First-principles data

Formula & Space group & Case & Method & Remark & Result \\
\hline
Ti$_6$Rh$_7$Al$_{16}$ & Fm$\bar{3}$m, No. 225 & point defect V$_{\mathrm{Ti}}$ (q = 0), simulation box of 29 atoms & HISS & - & average DOS within approximately ±0.4 eV of the Fermi level 0.375 states/eV per atom \\
Zr7TaAu2C4As2 & Cm & far pair & r²SCAN & - & minimum distance between the two tantalum atoms 5.741 Å \\
HfGe$_2$Si$_3$N$_8$ & C2/m, No. 12 & point defect V$_{\mathrm{N}}$ (q = 0) (next to 2 Ge and 2 Si), simulation box of 56 atoms & AM05 & - & calculated maximum gap around the Fermi energy 0.864 eV; calculated HOMO-LUMO energy gap ΔE$_{HL}$ 0.000 eV \\
Pd$_4$Ni$_5$ & I4/mmm, No. 139 & point defect V$_{\mathrm{Pd}}$ (q = 0), simulation box of 27 atoms & v2-sregTM & - & average DOS within approximately ±0.4 eV of the Fermi level 1.086 states/eV per atom; spin polarisation in the vicinity of the Fermi level -64.07 %; net spin magnetization integrated over the cell 15.79 μB; largest single-site spin moment (m$_{max}$) 0.905 μB \\
theta-MnN & I4/mmm & Ni substituting for Mn, 1 in 16 & r²SCAN & doubtful & net spin magnetization integrated over the cell 2.171 μB \\
Ta$_2$VN$_3$ & P$\bar{6}$m2, No. 187 & - & r²SCAN & - & average DOS within approximately ±0.4 eV of the Fermi level 0.095 states/eV per atom \\
ordered Mg$_{0.4}$Hg$_{0.2}$Zn$_{0.4}$Se & Cm, No. 8 & point defect O$_{\mathrm{i}}$ (q = 0), relative to the pure elements, supercell of 30 atoms & SevenNet-l3i5 (machine-learned potential) & - & defect formation enthalpy ΔH$_f$ -0.5 eV \\
(1 1 0)-oriented Fe$_3$PtPd$_2$ surface & Pmmm, No. 47 & 4.3 Å thin film & PBEsol & - & average DOS within approximately ±0.2 eV of the Fermi level 0.892 states/eV per atom; largest single-site spin moment (m$_{max}$) 3.026 μB \\
Co$_3$Ag$_2$Al & C2/m, No. 12 & - & SevenNet-0 (machine-learned potential) & - & lowest optical-branch frequency at the BZ center (negative for an imaginary mode) 71.57 cm-1 \\
SnSi3CGe3 & Pmm2 & B substituting for C, 1 in 4 & r²SCAN & - & average DOS within approximately ±0.4 eV of the Fermi level 0.095 states/eV per atom \\
MgLaPd2 & R-3m & - & SevenNet-0 (machine-learned potential) & - & elastic stiffness c44 24.59 GPa; ν$_H$ 0.359; aggregate compressional wave velocity V$_P$ 3.892 km/s; polycrystalline shear wave velocity 1.825 km/s; θ$_D$ from elastic constants 218.1 K \\
Ge2Sb4STe7 & Pm & sheet, 1 layer & MS1 & doubtful & E$_{vac}$ − E$_{VBM}$ 5.5 eV \\
AlGeLaO5 & C2/c & neutral vacant Al site, 48-atom cell & CAM-B3LYP & doubtful & calculated maximum gap around the Fermi energy 2.479 eV \\
RhSi2 & C2/m & Pt substituting for Rh, 1 in 12 & r²SCAN & - & substitution energy 0.1 eV \\
FeGeO3 clinopyroxene & C2/c & - & EV93 & - & net magnetization 0.8 μB per atom \\
GeSi13 & R3 & neutral Cu interstitial, 28-atom cell, Si-rich & optB88-vdW & doubtful: it includes the strain energy of another functional's geometry & defect formation enthalpy ΔH$_f$ 2.1 eV \\
HfTi$_2$B$_4$ & Immm, No. 71 & point defect Nb$_{\mathrm{Ti}}$, 1 of 10 replaced & r²SCAN & - & lattice parameter a 3.093 Å; unit-cell edge length b 3.362 Å; c-axis lattice parameter 13.95 Å; average distance from the dopant site to its 7 nearest neighbors 2.414 Å; relative change in volume per atom 0.421 % \\
ordered Mg$_{0.75}$Cd$_{0.25}$Se & P$\bar{4}$3m, No. 215 & point defect Zn$_{\mathrm{Cd}}$, 1 of 8 replaced & HSE06 & - & calculated maximum gap around the Fermi energy 3.022 eV; calculated HOMO-LUMO energy gap ΔE$_{HL}$ 3.022 eV \\
(1 0 1)-oriented ordered CoGa$_{0.8}$Al$_{0.2}$ surface & P4/mmm, No. 123 & 8.3 Å thin film & PBEsol & - & electron work function 4.2 eV \\
5H-CaAlSi & - & point defect As$_{\mathrm{Si}}$ (site 3 of 3), 1 of 20 replaced & r2SCAN+SOC & - & average DOS within approximately ±0.4 eV of the Fermi level 0.310 states/eV per atom \\
(1 1 0)-oriented NbMoCr$_2$C$_2$ surface & P4mm, No. 99 & 4.3 Å thin film & MACE-MPA-0 (machine-learned potential) & - & γ$_{surf}$ 2.1 J/m2 \\
La2NiSn4 & Amm2 & - & HSE06 & - & calculated band gap E$_g$ 0.0 eV \\
MgAgCl$_3$ & R$\bar{3}$, No. 148 & - & r²SCAN & - & V/N 22 Å^3/atom \\
Ca$_4$Sn$_2$N & - & (001) thin film, slab thickness of about 7 Å, indexed in the ordered cell, Ca atoms nearest the surface replaced with Sr & MS-PBEl & - & calculated band gap E$_g$ 0.0 eV \\
(0 0 1)-oriented YRu$_4$P$_2$ surface & P4$_2$/mnm, No. 136 & 3.7 Å thin film & HSE12s & - & average DOS within approximately ±0.2 eV of the Fermi level 0.817 states/eV per atom \\
AsSe2 & C2/m & - & vdW-DF2 & doubtful: it includes the strain energy of another functional's geometry & ΔH$_f$ 0.1 eV per atom \\
(11$\bar{2}$0)-oriented Al$_2$WO$_6$ surface & P$\bar{3}$1m, No. 162 & 4.8 Å thin film & PBEsol & - & calculated band gap E$_g$ 3.0 eV \\
Mn$_2$SnS$_6$ & C2/m, No. 12 & two-dimensional structure, 1-layer slab & rVV10 & - & E$_{vac}$ − E$_{VBM}$ 6.3 eV \\
(0 1 0)-oriented BaV$_2$O$_6$ surface & C2/m, No. 12 & 5.6 Å thin film & MS0 & - & E$_{vac}$ − E$_{VBM}$ 7.3 eV \\
Ca$_3$Cu & P4/mmm, No. 123 & point defect Sr$_{\mathrm{Ca}}$ (12-fold site), 1 of 24 replaced & HSE06 & - & average DOS within approximately ±0.4 eV of the Fermi level 0.761 states/eV per atom \\
CuInSn$_2$ & P4/mmm, No. 123 & point defect V$_{\mathrm{In}}$ (q = 0), simulation box of 32 atoms & HSE06 & - & average DOS within approximately ±0.4 eV of the Fermi level 0.339 states/eV per atom \\
ZnS & P3m1 & C substituting for S (site 8 of 8), 1 in 24 & r²SCAN & doubtful: the moment doesn't fit the electron count, so bands are partly filled on this k-mesh & net spin magnetization integrated over the cell 1.75 μB; largest single-site spin moment (m$_{max}$) 0.728 μB \\